Simulation summary

Calculations on moissanite-6H (SiC) (relaxed from P63mc polymorph 2) with DFT-PBEsol yield an E − E(P3m1) of -0.37 meV atom⁻¹.